1. PbBiTe in P3m1, No. 156, compare: mixture: PBEsol against the same mixture ΔE vs. competing-phase mixture (PBEsol) 252 meV/atom